Calculated properties

crystal; space group; case; functional; remark; result
Al7P4As2Sb; R3m; neutral P vacancy (site 3 of 4), 56-atom cell; DFT (PBEsol); doubtful; "net spin magnetisation per cell 0.329 Bohr magnetons; largest local magnetic moment (spin contribution) 0.036 Bohr magnetons"
monoclinic Ga2S3; -; Mn_Ga (site 1 of 2), sublattice concentration 1/24; r2SCAN+rVV10; -; "net spin magnetisation per cell 4.001 Bohr magnetons; largest local magnetic moment (spin contribution) 3.978 Bohr magnetons"
Li3O4Ta; No. 12; V_Ta^{0}, simulation box of 48 atoms; mBEEF; -; "net spin magnetisation per cell 5 Bohr magnetons; largest local magnetic moment (spin contribution) 0.892 Bohr magnetons"
BaMoO4; No. 15; Ir_Mo, sublattice concentration 1/4; PBEsol+SOC; -; "net spin magnetisation per cell 1.015 Bohr magnetons; largest local magnetic moment (spin contribution) 0.447 Bohr magnetons; largest single-atom μ_orb (magnitude) 0.151 Bohr magnetons"
Sc7NiI12; R-3; neutral I vacancy (site 1 of 2), 40-atom cell; r2SCAN meta-GGA; doubtful; net spin magnetisation per cell 3 Bohr magnetons
CsH6KSi; No. 216; K_i^{0}, simulation box of 72 atoms; DFT (PBEsol); doubtful: the moment doesn't fit the electron count, so bands are partly filled on this k-mesh; "net spin magnetisation per cell 0.750 Bohr magnetons; largest local magnetic moment (spin contribution) 0.008 Bohr magnetons"
As2Ba2Ca2O; No. 139; Ge_As, sublattice concentration 1/10; DFT (PBEsol); doubtful: the moment doesn't fit the electron count, so bands are partly filled on this k-mesh; "net spin magnetisation per cell 0.556 Bohr magnetons; largest local magnetic moment (spin contribution) 0.217 Bohr magnetons"
CsScS2; R3m; Sb substituting for S (site 2 of 2), 1 in 14; DFT-LDA; -; "net spin magnetisation per cell 0.998 Bohr magnetons; largest local magnetic moment (spin contribution) 0.224 Bohr magnetons"